First-principles data

MFM capacitor at V = 0 (film: Pca21 ZrO2 (001), both electrodes: W (110)), 8 cation planes thick, bcc W strained to fit the film, abrupt single-domain model, polarization counted from cubic fluorite, polarized from bottom to top, with one O moved from the film's outermost layer into the electrode at the top interface, one per 80 Å², neutral cell, planes counted from the interface that the polarization points away from; r2SCAN+rVV10 (remark: not checked against measurements); defect-induced band shift in cation layer 7 with respect to the Fermi level -0.23 eV; defect-induced band shift in cation layer 8 with respect to the Fermi level -0.09 eV